Computed values

We ran SCAN on Hf2PbBaO6 (#25) (+2.4% axial strain in the [001] direction) and found that its mean electron mass is 0.99 electron masses.
We ran PBE on LiPF6 (#148) (remark: doubtful) and found that its hole mass (harmonic mean over directions) is 8.961 m_e.
When Te (#51) is calculated with PBE (remark: doubtful), the mean Fermi velocity is 11.39 10⁵ m/s.
We ran PBEsol on Sn4Ni3Au (#12) and found that its volume is 18.2 Å³ per atom.